1. Zn4LaCd (P4/mmm, No. 123): OFR2 average DOS within approximately ±0.2 eV of the Fermi level 0.400 states/eV per atom
2. GeSi3 (P-4m2, No. 115), +1.5% (001) biaxial strain: DFT-r2SCAN (remark: doubtful: two programs disagree under PBEsol) lattice contribution to the c-axis thermal conductivity at 300 K 66.41 W m-1 K-1 [measured: Si0.75Ge0.25 (alloy, amorphous): thermal conductivity 0.76 W/(m K) (298 K, sputtered film, out-of-plane)]